Simulation summary

crystal; case; theory; remark; F 1s binding energy shift relative to F bonded to C in gas-phase CHF3 [eV]
clean m-HfO2(-111); F atom (bonded to C, and to Hf of the surface) of intact adsorbed CHF3, coverage 0.76 × 10¹⁴ cm⁻²; PBEsol ΔSCF on r²SCAN+rVV10 geometries; not checked against measurements; -0.82